DFT-PBE run on InSc2 (11-20) (P6_3/mmc, hexagonal), 5.1 Å film finished: workfunction = 3.55 eV
MACE-MPA-0 (machine-learned potential) run on ZnCd3Mg2O6 (C2/m, monoclinic) finished: VRH shear modulus G = 57.40 GPa, E_VRH = 151.1 GPa, maximum zone-centre vibrational frequency of the computational cell = 472.1 cm-1, mixing enthalpy with respect to C2/m Mg5ZnO6 and C2/m Cd5ZnO6 = 29.34 meV atom⁻¹